Q: What does r²SCAN+rVV10 give for tetragonal Pb4Sn11MoTe16 (No. 139)?
A: The V/N is 32 Å3/atom.